First-principles data

A surface O atom (bonded to H and Ga, and to Ga of the adsorbate; 0.3 Å below the adsorbate-free surface's top heavy atom) beside the adsorbed product of the step O-H* + O-GaMe2* → (O)2GaMe* + CH4 (earlier: GaMe3 binds at O-H and loses Me as CH4) on amorphous InGaZnO$_4$ with 6.9 OH groups/nm² (coverage 0.86 per nm²) was studied in r2SCAN on r2SCAN+rVV10 geometries (remark: one small patch, and a learned potential made the glass; the surface is metastable, as it has a lower form; the product may have lower forms), where its ground-state Bader charge of O equals -1.29 e and its QTAIM charge of O in the presence of the core hole, including the hole's charge equals -0.81 e.